Calculated properties

Task: estimate the r2SCAN result for Pd7PbP2 (I4/mmm, #139) ((001) biaxial strain, ε_∥ = +2.4%, ε_⊥ = 0) (remark: doubtful).
Answer: N(E) within ~0.2 eV of E_F 0.469 states/eV per atom

Task: estimate the MEAM (force field) result for gamma′-Pt3Al (+0.8% biaxial strain parallel to (110)).
Answer: mean atomic volume 14.6 Å3/atom

Q: What does PBEsol give for LaMoN3 (P21/m) (-1% biaxial strain in the (001) plane)?
A: The theoretical minimum direct energy gap is 1.200 eV.

Q: What does MACE-MPA-0 (machine-learned potential) give for Mg2Zn3Se4Te (Imm2, #44)?
A: The Voigt–Reuss–Hill shear modulus is 19.91 GPa, the Young's modulus E in the Hill approximation is 52.55 GPa, the ν_VRH is 0.320, the isotropic aggregate V_P is 4.159 km/s, the transverse elastic wave velocity in the polycrystal is 2.140 km/s and the Debye temperature (elastic) is 239.9 K.

Task: estimate the PET-OMAD-S+D3(BJ) (machine-learned potential) result for ZrMo2S8 (P-3m1) (remark: doubtful: the cell is unstable against strain in DFT).
Answer: single-crystal elastic constant C44 15.49 GPa and ν_VRH 0.360

Task: estimate the r²SCAN+D4 result for In5GaP6 (P3m1, #156) (remark: doubtful: it includes the strain energy of another functional's geometry).
Answer: formation energy per atom -0.36 eV per atom

Task: estimate the HSE06 result for RhPt6Ag3 (P3m1, #156) (remark: doubtful).
Answer: mean atomic volume 15.7 Å3/atom

Q: What does PBEsol give for Sc6ZnAl5 (Cmmm, #65)?
A: The formation energy per atom is -0.46 eV per atom.